Relaxed structures from a DFT study of N on Si's site at the 90° Shockley partial in Si (Fd-3m)

They can include metastable forms and reference structures, such as a clean host or a free molecule. Learned potentials proposed many of the starting structures, and made any amorphous part.

The defect in the dipole's cell (NSi575, charge +1), relaxed in r2SCAN:
576
Lattice="18.8433 -18.9121 -0.0004 21.0148 18.9121 -0.0003 0 0 15.3992" pbc="T T T"
Si 23.085 -12.996 0.046
Si 18.671 -12.205 0.041
Si 25.258 -12.159 0.036
Si 11.922 -9.85 0.035
Si 14.164 -9.049 0
Si 30.713 5.798 0.049
Si 26.182 9.06 0.037
Si 15.252 9.836 0.009
Si 15.174 12.167 0.039
Si 21.751 12.213 0.035
Si 17.341 13.005 0.039
Si 21.007 -16.159 0.108
Si 16.555 -15.353 0.097
Si 16.455 -12.992 0.051
Si 7.468 -6.656 0.056
Si 9.701 -5.789 0.051
Si 9.69 -3.372 0.071
Si 31.778 -2.885 0.128
Si 5.066 -2.751 0.112
Si 35.36 2.75 0.112
Si 8.652 2.899 0.129
Si 30.726 3.382 0.069
Si 4.341 3.561 0.107
Si 32.945 6.663 0.054
Si 21.766 9.866 0.087
Si 28.446 9.86 0.061
Si 23.967 12.996 0.052
Si 17.244 15.353 0.105
Si 23.871 15.354 0.096
Si 19.434 16.117 0.129
Si 37.954 -0.423 0.209
Si 2.48 0.394 0.202
Si 4.739 -0.396 0.264
Si 35.694 0.39 0.267
Si 31.335 -0.607 0.534
Si 9.092 0.62 0.537
Si 29.063 -0.614 1.42
Si 11.364 0.632 1.424
Si 15.745 -0.393 1.688
Si 22.415 -0.383 1.747
Si 24.675 0.413 1.684
Si 26.371 -5.919 1.839
Si 26.432 -3.579 1.798
Si 13.148 -3.472 1.823
Si 19.901 -3.54 1.822
Si 28.648 -2.896 1.781
Si 15.449 -2.739 1.817
Si 22.137 -2.733 1.81
Si 18.006 0.399 1.75
Si 18.286 2.75 1.812
Si 24.971 2.76 1.813
Si 11.784 2.914 1.784
Si 20.519 3.55 1.826
Si 27.272 3.487 1.822
Si 14 3.602 1.8
Si 14.066 5.941 1.843
Si 15.291 -9.84 1.93
Si 21.949 -9.845 1.916
Si 28.529 -9.796 1.861
Si 17.525 -9.056 1.917
Si 24.146 -9.037 1.904
Si 30.741 -6.786 1.857
Si 17.559 -6.692 1.873
Si 24.166 -6.692 1.862
Si 13.084 -5.854 1.879
Si 19.793 -5.9 1.863
Si 20.628 5.909 1.866
Si 27.334 5.867 1.881
Si 16.276 6.712 1.865
Si 9.689 6.799 1.858
Si 22.82 6.772 1.943
Si 16.356 9.048 1.943
Si 11.917 9.81 1.863
Si 17.694 -16.149 2.03
Si 19.891 -15.355 2.023
Si 13.09 -13.02 1.984
Si 19.786 -12.997 1.973
Si 15.317 -12.212 1.97
Si 21.984 -12.201 1.963
Si 10.808 -9.025 1.96
Si 10.826 -6.62 1.961
Si 32.919 -5.981 1.966
Si 6.322 -5.886 1.987
Si 32.858 -3.65 2.041
Si 6.238 -3.519 2.025
Si 34.988 -2.76 2.04
Si 8.461 -2.65 2.034
Si 31.958 2.658 2.031
Si 5.438 2.757 2.044
Si 34.181 3.519 2.023
Si 7.567 3.656 2.041
Si 7.509 5.989 1.967
Si 29.592 6.63 1.963
Si 29.601 9.034 1.962
Si 18.582 9.872 1.951
Si 25.046 9.865 2.003
Si 18.437 12.212 1.958
Si 25.11 12.222 1.97
Si 20.661 12.9 2.006
Si 22.728 16.133 2.03
Si 1.406 -0.415 2.119
Si 39.017 0.401 2.119
Si 20.556 15.293 2.06
Si 34.62 -0.414 2.214
Si 5.8 0.405 2.22
Si 22.741 9.172 2.179
Si 8.085 -0.312 2.395
Si 32.339 0.321 2.394
Si 12.383 -0.295 3.418
Si 28.048 0.318 3.416
Si 25.752 -0.386 3.586
Si 14.681 0.423 3.587
Si 29.651 -3.745 3.732
Si 16.551 -3.539 3.747
Si 23.203 -3.526 3.739
Si 18.813 -2.751 3.743
Si 25.424 -2.732 3.715
Si 12.029 -2.64 3.74
Si 19.082 -0.399 3.679
Si 21.338 0.408 3.679
Si 28.397 2.659 3.739
Si 15.022 2.775 3.715
Si 21.608 2.758 3.743
Si 23.867 3.546 3.744
Si 17.252 3.582 3.739
Si 10.777 3.76 3.733
Si 18.638 -9.843 3.847
Si 25.231 -9.825 3.834
Si 20.854 -9.049 3.836
Si 27.429 -9.047 3.789
Si 14.197 -6.668 3.809
Si 20.885 -6.689 3.793
Si 27.426 -6.726 3.768
Si 29.646 -6.05 3.77
Si 16.452 -5.903 3.794
Si 23.1 -5.884 3.782
Si 23.969 5.908 3.793
Si 17.374 5.96 3.782
Si 10.784 6.065 3.771
Si 13.005 6.742 3.769
Si 26.22 6.681 3.808
Si 19.621 6.785 3.794
Si 13.018 9.061 3.788
Si 19.886 9.183 3.838
Si 15.219 9.839 3.834
Si 16.555 -15.353 3.947
Si 16.455 -12.992 3.901
Si 23.083 -12.995 3.895
Si 18.671 -12.204 3.892
Si 25.257 -12.16 3.885
Si 11.924 -9.851 3.885
Si 14.165 -9.049 3.851
Si 7.479 -6.653 3.904
Si 9.709 -5.785 3.899
Si 9.697 -3.368 3.919
Si 30.727 3.381 3.919
Si 30.716 5.796 3.899
Si 32.947 6.662 3.904
Si 26.256 9.061 3.853
N 21.781 9.853 3.852
Si 28.495 9.863 3.886
Si 21.763 11.882 3.884
Si 15.173 12.171 3.886
Si 23.931 12.896 3.9
Si 17.346 13.001 3.895
Si 23.819 15.293 3.947
Si 21.006 -16.16 3.956
Si 31.777 -2.885 3.979
Si 5.032 -2.8 3.962
Si 37.95 -0.406 4.049
Si 2.475 0.391 4.048
Si 35.359 2.753 3.962
Si 8.651 2.897 3.977
Si 4.339 3.563 3.954
Si 17.243 15.351 3.954
Si 19.424 16.143 3.958
Si 4.72 -0.428 4.112
Si 35.69 0.395 4.114
Si 31.334 -0.607 4.384
Si 9.093 0.618 4.385
Si 29.063 -0.614 5.271
Si 11.364 0.632 5.273
Si 15.745 -0.393 5.536
Si 24.675 0.414 5.537
Si 22.736 9.173 5.5
Si 26.432 -3.579 5.649
Si 28.648 -2.896 5.631
Si 22.415 -0.383 5.598
Si 18.006 0.399 5.595
Si 11.784 2.914 5.63
Si 14 3.602 5.646
Si 28.53 -9.796 5.711
Si 30.741 -6.786 5.706
Si 17.559 -6.692 5.724
Si 24.166 -6.691 5.712
Si 13.085 -5.854 5.729
Si 19.793 -5.9 5.714
Si 26.371 -5.919 5.689
Si 13.148 -3.473 5.672
Si 19.901 -3.54 5.672
Si 15.449 -2.739 5.665
Si 22.137 -2.733 5.661
Si 18.285 2.75 5.659
Si 24.97 2.761 5.664
Si 20.518 3.549 5.668
Si 27.271 3.487 5.67
Si 14.067 5.941 5.684
Si 20.627 5.908 5.711
Si 27.334 5.867 5.727
Si 16.277 6.711 5.708
Si 9.689 6.799 5.708
Si 22.819 6.772 5.653
Si 16.358 9.049 5.714
Si 11.917 9.81 5.71
Si 18.583 9.874 5.733
Si 25.044 9.863 5.711
Si 13.09 -13.019 5.835
Si 19.786 -12.997 5.823
Si 15.317 -12.211 5.821
Si 21.984 -12.201 5.814
Si 15.291 -9.84 5.781
Si 21.949 -9.845 5.767
Si 17.525 -9.056 5.768
Si 10.808 -9.025 5.812
Si 24.146 -9.037 5.755
Si 10.826 -6.621 5.812
Si 32.92 -5.98 5.816
Si 6.322 -5.887 5.833
Si 7.509 5.989 5.816
Si 29.592 6.63 5.811
Si 29.601 9.034 5.811
Si 18.44 12.212 5.819
Si 25.11 12.219 5.82
Si 20.663 12.903 5.786
Si 20.554 15.297 5.84
Si 17.694 -16.148 5.88
Si 19.891 -15.354 5.872
Si 32.858 -3.649 5.891
Si 6.239 -3.519 5.873
Si 34.988 -2.759 5.889
Si 8.462 -2.65 5.877
Si 31.957 2.659 5.881
Si 5.438 2.757 5.885
Si 34.18 3.519 5.874
Si 7.567 3.656 5.889
Si 22.726 16.134 5.88
Si 1.405 -0.414 5.965
Si 39.017 0.402 5.965
Si 34.62 -0.413 6.063
Si 5.798 0.405 6.054
Si 8.083 -0.313 6.241
Si 32.339 0.322 6.243
Si 12.374 -0.304 7.267
Si 28.047 0.319 7.266
Si 25.752 -0.386 7.437
Si 14.669 0.407 7.437
Si 19.082 -0.394 7.527
Si 21.338 0.416 7.527
Si 27.429 -9.045 7.638
Si 20.886 -6.69 7.644
Si 27.426 -6.723 7.619
Si 29.647 -6.049 7.619
Si 16.452 -5.901 7.644
Si 23.1 -5.884 7.633
Si 29.651 -3.744 7.582
Si 16.551 -3.537 7.596
Si 23.204 -3.526 7.59
Si 18.813 -2.747 7.592
Si 25.425 -2.731 7.567
Si 12.022 -2.646 7.588
Si 28.395 2.661 7.588
Si 14.999 2.751 7.565
Si 21.605 2.771 7.59
Si 17.221 3.541 7.589
Si 23.85 3.599 7.569
Si 10.779 3.76 7.581
Si 17.328 5.898 7.632
Si 23.944 5.985 7.608
Si 10.789 6.066 7.618
Si 13.011 6.743 7.614
Si 19.54 6.704 7.641
Si 26.211 6.688 7.647
Si 13.043 9.062 7.622
Si 21.767 9.867 7.607
Si 23.085 -12.996 7.743
Si 18.671 -12.204 7.742
Si 25.258 -12.159 7.735
Si 11.923 -9.85 7.736
Si 18.638 -9.843 7.699
Si 25.232 -9.824 7.684
Si 14.164 -9.049 7.702
Si 20.855 -9.049 7.687
Si 14.196 -6.668 7.659
Si 9.702 -5.789 7.747
Si 30.713 5.798 7.749
Si 19.571 9.061 7.693
Si 26.184 9.061 7.666
Si 15.254 9.836 7.658
Si 28.448 9.861 7.711
Si 15.176 12.167 7.731
Si 21.751 12.212 7.745
Si 17.342 13.006 7.75
Si 23.967 12.996 7.749
Si 21.007 -16.158 7.804
Si 16.554 -15.352 7.797
Si 16.455 -12.991 7.752
Si 7.469 -6.656 7.753
Si 9.691 -3.372 7.767
Si 31.778 -2.884 7.828
Si 5.066 -2.751 7.812
Si 35.359 2.751 7.812
Si 8.652 2.898 7.825
Si 30.725 3.382 7.769
Si 4.342 3.561 7.8
Si 32.945 6.663 7.754
Si 17.244 15.355 7.803
Si 23.871 15.354 7.797
Si 19.432 16.123 7.787
Si 37.953 -0.418 7.889
Si 2.479 0.394 7.895
Si 4.738 -0.396 7.964
Si 35.694 0.393 7.962
Si 31.334 -0.606 8.234
Si 9.09 0.618 8.232
Si 29.062 -0.612 9.122
Si 11.36 0.628 9.122
Si 15.743 -0.395 9.386
Si 22.413 -0.377 9.446
Si 18.006 0.396 9.447
Si 24.668 0.435 9.376
Si 26.372 -5.916 9.541
Si 26.432 -3.574 9.502
Si 13.145 -3.474 9.521
Si 19.9 -3.538 9.521
Si 28.65 -2.895 9.482
Si 15.447 -2.741 9.515
Si 22.136 -2.729 9.51
Si 18.285 2.746 9.511
Si 24.957 2.791 9.498
Si 11.777 2.911 9.481
Si 27.265 3.495 9.516
Si 13.992 3.597 9.498
Si 20.519 3.555 9.521
Si 14.057 5.935 9.538
Si 11.931 9.81 9.549
Si 15.287 -9.84 9.634
Si 21.952 -9.846 9.617
Si 28.54 -9.795 9.554
Si 17.522 -9.056 9.619
Si 24.15 -9.036 9.606
Si 30.743 -6.786 9.554
Si 17.558 -6.692 9.574
Si 24.167 -6.691 9.562
Si 13.081 -5.855 9.578
Si 19.792 -5.899 9.563
Si 20.628 5.914 9.563
Si 27.325 5.874 9.573
Si 16.262 6.704 9.562
Si 22.855 6.716 9.567
Si 9.694 6.801 9.555
Si 16.29 9.047 9.604
Si 29.574 9.037 9.647
Si 22.894 9.071 9.572
Si 18.48 9.859 9.622
Si 25.117 9.852 9.624
Si 17.693 -16.152 9.727
Si 19.891 -15.356 9.722
Si 13.087 -13.018 9.685
Si 19.787 -12.998 9.673
Si 15.315 -12.212 9.672
Si 21.986 -12.202 9.663
Si 10.79 -9.026 9.653
Si 10.821 -6.621 9.661
Si 32.922 -5.983 9.663
Si 6.315 -5.885 9.684
Si 32.862 -3.65 9.738
Si 6.244 -3.513 9.724
Si 34.99 -2.756 9.738
Si 8.465 -2.648 9.73
Si 31.954 2.66 9.732
Si 5.441 2.768 9.738
Si 34.178 3.52 9.723
Si 7.571 3.661 9.738
Si 7.514 5.993 9.665
Si 29.584 6.634 9.657
Si 18.44 12.211 9.666
Si 25.104 12.221 9.669
Si 20.636 13.003 9.676
Si 20.536 15.356 9.723
Si 22.732 16.149 9.729
Si 1.411 -0.403 9.817
Si 39.015 0.397 9.811
Si 34.622 -0.411 9.912
Si 5.807 0.421 9.912
Si 8.087 -0.31 10.093
Si 32.34 0.323 10.093
Si 12.373 -0.304 11.117
Si 28.044 0.325 11.116
Si 25.744 -0.364 11.285
Si 14.668 0.405 11.287
Si 29.655 -3.746 11.432
Si 16.549 -3.539 11.446
Si 23.203 -3.522 11.439
Si 18.812 -2.749 11.443
Si 25.421 -2.717 11.414
Si 12.023 -2.646 11.439
Si 19.082 -0.397 11.379
Si 21.337 0.414 11.378
Si 14.998 2.749 11.415
Si 28.387 2.668 11.438
Si 21.606 2.767 11.443
Si 17.22 3.54 11.439
Si 23.862 3.566 11.445
Si 10.776 3.759 11.433
Si 18.639 -9.843 11.547
Si 25.241 -9.823 11.534
Si 20.855 -9.049 11.536
Si 27.443 -9.047 11.488
Si 14.193 -6.669 11.508
Si 20.886 -6.688 11.493
Si 27.43 -6.726 11.468
Si 29.65 -6.052 11.469
Si 16.449 -5.903 11.493
Si 23.101 -5.881 11.481
Si 17.325 5.896 11.482
Si 23.964 5.929 11.493
Si 10.784 6.064 11.47
Si 13.003 6.741 11.468
Si 19.537 6.702 11.493
Si 26.218 6.683 11.508
Si 13.01 9.061 11.488
Si 19.576 9.059 11.536
Si 15.205 9.837 11.534
Si 21.783 9.857 11.547
Si 16.556 -15.357 11.647
Si 16.456 -12.995 11.601
Si 23.087 -12.992 11.595
Si 18.671 -12.205 11.592
Si 25.262 -12.158 11.585
Si 11.903 -9.85 11.585
Si 14.151 -9.05 11.551
Si 7.47 -6.654 11.604
Si 9.701 -5.787 11.598
Si 9.693 -3.371 11.619
Si 30.72 3.386 11.619
Si 30.705 5.802 11.599
Si 32.939 6.663 11.604
Si 26.24 9.059 11.551
Si 28.478 9.86 11.585
Si 15.169 12.169 11.585
Si 21.755 12.213 11.59
Si 17.339 13.005 11.594
Si 23.968 13.001 11.6
Si 23.872 15.359 11.646
Si 21.009 -16.154 11.656
Si 31.782 -2.888 11.678
Si 5.067 -2.747 11.661
Si 37.946 -0.397 11.748
Si 2.482 0.401 11.748
Si 35.357 2.756 11.661
Si 8.649 2.898 11.677
Si 4.343 3.567 11.653
Si 17.242 15.356 11.653
Si 19.418 16.159 11.657
Si 4.74 -0.392 11.814
Si 35.688 0.4 11.815
Si 31.336 -0.609 12.082
Si 9.091 0.62 12.084
Si 29.062 -0.613 12.967
Si 11.361 0.629 12.972
Si 15.743 -0.395 13.237
Si 24.669 0.432 13.244
Si 26.432 -3.575 13.343
Si 28.649 -2.896 13.329
Si 22.413 -0.377 13.298
Si 18.006 0.396 13.298
Si 11.778 2.911 13.332
Si 13.993 3.597 13.348
Si 28.539 -9.795 13.417
Si 30.742 -6.787 13.408
Si 17.558 -6.692 13.423
Si 24.167 -6.691 13.41
Si 13.08 -5.855 13.429
Si 19.792 -5.899 13.413
Si 26.372 -5.917 13.386
Si 13.145 -3.474 13.373
Si 19.9 -3.538 13.372
Si 15.447 -2.741 13.366
Si 22.136 -2.729 13.36
Si 18.285 2.746 13.36
Si 24.958 2.787 13.378
Si 27.265 3.494 13.376
Si 20.519 3.555 13.373
Si 14.057 5.935 13.389
Si 20.628 5.914 13.414
Si 27.324 5.873 13.434
Si 16.263 6.704 13.412
Si 22.855 6.715 13.43
Si 9.693 6.801 13.409
Si 11.929 9.81 13.422
Si 13.087 -13.019 13.534
Si 19.786 -12.998 13.523
Si 15.315 -12.212 13.519
Si 21.985 -12.202 13.513
Si 15.287 -9.84 13.478
Si 21.952 -9.846 13.465
Si 17.522 -9.056 13.465
Si 10.789 -9.026 13.519
Si 24.15 -9.037 13.452
Si 10.82 -6.621 13.512
Si 32.92 -5.983 13.518
Si 6.315 -5.885 13.535
Si 7.513 5.993 13.517
Si 29.583 6.633 13.516
Si 16.29 9.047 13.454
Si 29.573 9.036 13.525
Si 22.894 9.07 13.511
Si 18.48 9.86 13.46
Si 25.117 9.853 13.487
Si 18.44 12.211 13.51
Si 25.104 12.221 13.52
Si 20.635 13.003 13.517
Si 17.693 -16.153 13.583
Si 19.891 -15.356 13.574
Si 32.862 -3.651 13.593
Si 6.244 -3.513 13.573
Si 34.99 -2.757 13.589
Si 8.465 -2.648 13.581
Si 31.954 2.66 13.579
Si 5.441 2.768 13.59
Si 34.178 3.52 13.574
Si 7.571 3.661 13.591
Si 20.537 15.354 13.574
Si 22.732 16.149 13.579
Si 1.412 -0.404 13.667
Si 39.015 0.395 13.673
Si 34.62 -0.411 13.764
Si 5.807 0.421 13.763
Si 8.088 -0.31 13.944
Si 32.338 0.322 13.943
Si 12.373 -0.304 14.968
Si 28.048 0.319 14.964
Si 25.752 -0.387 15.134
Si 14.669 0.407 15.137
Si 19.082 -0.394 15.23
Si 21.338 0.416 15.23
Si 27.429 -9.045 15.338
Si 20.885 -6.69 15.342
Si 27.426 -6.724 15.317
Si 29.646 -6.05 15.319
Si 16.452 -5.901 15.343
Si 23.1 -5.885 15.33
Si 29.651 -3.744 15.281
Si 16.551 -3.537 15.297
Si 23.203 -3.527 15.287
Si 18.813 -2.747 15.293
Si 25.425 -2.732 15.262
Si 12.022 -2.646 15.291
Si 28.395 2.661 15.288
Si 14.999 2.751 15.265
Si 21.606 2.77 15.295
Si 17.222 3.541 15.289
Si 23.852 3.594 15.32
Si 10.779 3.761 15.284
Si 17.328 5.898 15.331
Si 10.788 6.067 15.323
Si 13.01 6.743 15.322
Si 19.54 6.704 15.345
Si 18.637 -9.843 15.395
Si 25.231 -9.824 15.384
Si 20.855 -9.049 15.384
Si 14.196 -6.668 15.358
Si 23.945 5.979 15.378
Si 26.21 6.687 15.37
Si 13.041 9.062 15.354
Si 19.569 9.062 15.379
